First-principles data

At the r2SCAN+rVV10 level, C₆H₃I₃ [P2₁2₁2₁, No. 19] shows a heat of formation of 0.18 eV per atom.